DFT results

r²SCAN gives a neutral iridium vacancy (VIr) in Sc4IrNiCu2 [No. 166] (supercell of 32 atoms) a density of states within about 0.4 eV of the Fermi level of 0.659 states/eV per atom.
HSE gives TiNbNi2 [No. 74] a density of states within about 0.4 eV of the Fermi level of 0.441 states/eV per atom and an energy of mixing from TiNi and NbNi in the P4/nmm structure of -52.03 meV/atom.
BEEF-vdW gives SrFeSn3 [No. 42] a density of states within about 0.4 eV of the Fermi level of 0.707 states/eV per atom, a spin polarisation near the Fermi level of -38.93 % and a largest spin moment on one atom of 1.796 μB.
mBEEF gives indium incorporated on the palladium sublattice (InPd) in Ca2PdNi3As4 [No. 115] (substituted fraction x = 1/4) a density of states within about 0.4 eV of the Fermi level of 0.446 states/eV per atom.